First-principles data

* film of lead iodide (0001) (P6_3mc) [4H polytype] on barium stannate (110) (Pm-3m): r2SCAN+rVV10 work of separation 0.480 J/m², shortest distance across the interface 2.24 Å, interface dipole potential step ΔV 0.991 eV
* P63mc ZnO(10-10) on P4/mbm RbAlF4(001), fit 2: r2SCAN+rVV10 work of separation 0.273 J/m², shortest distance across the interface 2.81 Å, interface dipole potential step ΔV 0.682 eV
* Pm-3m NdB6(111) on P4/mmm NbIr(100): r2SCAN+rVV10 work of separation 3.24 J/m², shortest distance across the interface 2.07 Å, contact potential difference V_CPD -0.336 eV
* film of Ir4Si5(001) (P2_1/m) on cesium azide (112) (I4/mcm): r2SCAN+rVV10 (remark: this method failed a lab check: work of separation) work of separation 0.956 J/m²
* nickel(111) coating on spinel-structured zinc aluminate (001): r2SCAN+rVV10 (remark: this method failed a lab check: a work of adhesion's change between two substrates) work of separation 1.56 J/m², effective work of adhesion min(W_sep, 2γ_metal) 1.56 J/m², wetting angle θ 112 deg
* film of tin(100) (I4_1/amd) on gold(III) oxide (100) (Fdd2): r2SCAN+rVV10 (remark: this method failed a lab check: work of separation) work of separation 3.24 J/m²
* P-421c Pd4Se(001) on I41/a CaWO4(001): r2SCAN+rVV10 (remark: this method failed a lab check: work of separation) work of separation 0.939 J/m²
* film of tantalum hemicarbide (10-10) (P-3m1) on boron carbide (010) (Cm): r2SCAN+rVV10 (remark: this method failed a lab check: work of separation) work of separation 4.89 J/m²
* film of hafnium oxide (100) (P4_2/nmc) on tellurium trioxide (11-20) (R-3c), fit 2: r2SCAN+rVV10 work of separation 1.96 J/m², shortest distance across the interface 1.84 Å, interface dipole potential step ΔV -1.49 eV
* film of alumina(0001) (R-3c) on molybdenum disulfide (0001) (R3m), fit 2: r2SCAN+rVV10 work of separation 0.465 J/m², shortest distance across the interface 2.68 Å, interface dipole potential step ΔV 0.384 eV
* film of germanium dioxide (100) (P4_2/mnm) on Si2CN4(100) (Aea2): r2SCAN+rVV10 work of separation 1.51 J/m², shortest distance across the interface 1.65 Å, interface dipole potential step ΔV -0.0285 eV
* Pa-3 PtP2(100) on Amm2 BaTiO3(100): r2SCAN+rVV10 work of separation 1.20 J/m², shortest distance across the interface 1.64 Å, interface dipole potential step ΔV 1.23 eV